DFT results

Formula & Space group & Theory & Result \\
\hline
monoclinic C6H6ONBr & P21, monoclinic & r2SCAN+rVV10 & mean Bader charge (C) 0.27 e; mean Bader charge (H) 0.16 e; mean Bader charge (O) -1.19 e; mean Bader charge (N) -1.31 e; mean Bader charge (Br) -0.06 e \\
triclinic LiMn2(PO4)2·2H2O & P1, triclinic & r2SCAN+U & mean Bader charge (Li) 0.90 e; mean Bader charge (Mn) 1.77 e; mean Bader charge (H) 0.65 e; mean Bader charge (P) 3.87 e; mean Bader charge (O) -1.48 e \\
tetragonal SrFeCl4 & I4122, tetragonal & r2SCAN+U+rVV10 & mean Bader charge (Sr) 1.66 e; mean Bader charge (Fe) 1.34 e; mean Bader charge (Cl) -0.75 e \\
tetragonal SrAg2In2 & I4/mmm, tetragonal & DFT-r2SCAN & mean Bader charge (Sr) 1.44 e; mean Bader charge (Ag) -0.60 e; mean Bader charge (In) -0.13 e \\
Pd5In2Bi & I4/mmm & DFT-r2SCAN & mean Bader charge (Pd) -0.38 e; mean Bader charge (In) 0.70 e; mean Bader charge (Bi) 0.50 e \\
cubic YScNiIr & F-43m, cubic & DFT-r2SCAN & mean Bader charge (Y) 1.60 e; mean Bader charge (Sc) 1.57 e; mean Bader charge (Ni) -0.96 e; mean Bader charge (Ir) -2.21 e \\
monoclinic SrLa8Ir5 & C2/m, monoclinic & DFT-r2SCAN & mean Bader charge (Sr) 0.37 e; mean Bader charge (La) 1.13 e; mean Bader charge (Ir) -1.89 e \\
rhombohedral Ta2Nb5Ni6 & R-3m, rhombohedral & DFT-r2SCAN & mean Bader charge (Ta) 0.61 e; mean Bader charge (Nb) 0.65 e; mean Bader charge (Ni) -0.75 e \\
CsLiPbS2 & C2/m & r2SCAN+rVV10 & mean Bader charge (Cs) 0.79 e; mean Bader charge (Li) 0.88 e; mean Bader charge (Pb) 0.87 e; mean Bader charge (S) -1.27 e \\
tetragonal Ti5MoPd4 & P4/mmm, tetragonal & DFT-r2SCAN & mean Bader charge (Ti) 1.32 e; mean Bader charge (Mo) -1.09 e; mean Bader charge (Pd) -1.37 e \\
trigonal TlGaTeO6 & P-31c, trigonal & DFT-r2SCAN & mean Bader charge (Tl) 1.78 e; mean Bader charge (Ga) 2.03 e; mean Bader charge (Te) 3.43 e; mean Bader charge (O) -1.21 e \\
Ruddlesden-Popper SrGd2Al2O7 & - & DFT-r2SCAN & mean Bader charge (Sr) 1.60 e; mean Bader charge (Gd) 2.12 e; mean Bader charge (Al) 2.59 e; mean Bader charge (O) -1.58 e \\